Calculated properties

r²SCAN on HSE06 geometries gives a pair made of a Ge-for-Si substitution and a vacancy on the C sublattice (Ge(Si)–V(C)) in 4H-silicon carbide [P63mc] (4H polytype, charge -1, spin 1/2, on the hexagonal site of C and the hexagonal site of Si, about C1 symmetry, nucleus: C with 4 Si at 1.88 to 1.91 Å, 1.91 Å from the atom with the most spin) (remark: in a test radical the isotropic part was over 25% off the all-electron value) a ¹³C isotropic hyperfine parameter a_iso of 52.1 MHz and an anisotropic ¹³C HFC A_aniso (A∥ = A_iso + 2A_aniso) of 4.79 MHz.